DFT results

otherwise H-covered Si0.5Ge0.5(001)-2×1, band of the umbrella of GeH3 bonded to Si (2 modes per cell) at the reacting site after the step Ge2H6(g) → GeH3* + GeH3* (at the two atoms of one dimer (bare Si and bare Si)), 2.5 nm² cell / rev-vdW-DF2 (remark: not checked against measurements; the product may have lower forms) / IR intensity per cell with the field normal to the surface: 150 km/mol
AlN(10-10), outermost Al atoms each bonded to one OH, outermost N atoms each bonded to one H, reaction O-H* + SiH3(NiPr2) → O-SiH3* + HNiPr2 (first ligand exchange), 0.93 nm² cell / r²SCAN+rVV10 (remark: this method missed its lab check on barriers; the saddle may be that of another motion) / barrier height referenced to the adsorbed state: 0.64 eV / E_TS relative to separated reactants: -0.03 eV / E_a,rev (from adsorbed products): 1.43 eV / overall barrier height, largest energy difference between any state and a later, higher one, counting desorption: 0.65 eV